Calculated properties

With r2SCAN+rVV10, we obtain for Mn2PdBi2 (space group P2/m) a net spin moment of 0.00 μ_B/atom.